Calculated properties

## CoTlSi (space group P2_1/m, No. 11)
MACE-MPA-0 (machine-learned potential) results
bulk modulus: 58 GPa

## ordered In0.6Ga0.4P0.4Sb0.6 (space group C2, No. 5)
DFT-LDA results
computed band gap: 0.00 eV